With transition-state theory on HSE06-D3(BJ)//r²SCAN+rVV10, we obtain for the reaction O-H* + Hf(OiPr)4 → O-Hf(OiPr)3* + iPrOH (Hf(OiPr)4 = tetraisopropoxohafnium) on amorphous SiO2 with 4.1 OH/nm² (1.45 nm² slab cell, gas phase at 10 Pa) (remark: not checked against measurements; one patch of a glass that a learned potential made; the slab has a lower form) an Arrhenius desorption energy E_des of the gaseous product, T = 250 °C of 0.74 eV and a base-10 logarithm of the product desorption rate constant in s⁻¹ at 250 °C of 10.5.